DFT results

Calculations on a neutral Ni vacancy (site 4 of 4) in Ni9CuSi2 (P4/mmm) (48-atom cell, from the pure elements) with DFT (PBEsol) yield a formation energy E_f of 1.55 eV.